Chevrel-phase LiMo6Se8 (R-3), +2% uniaxial strain along [1-100] / PBEsol (remark: doubtful: the cell may not be fully relaxed) / min. Li–1NN distance 2.507 Å / d_max from Li to its first coordination shell 2.507 Å